First-principles data

Compound	Symmetry	Functional	Average DOS within approximately ±0.4 eV of the Fermi level [states/eV per atom]
Ga3Y	R-3m, no. 166	r²SCAN+D3(BJ)	0.281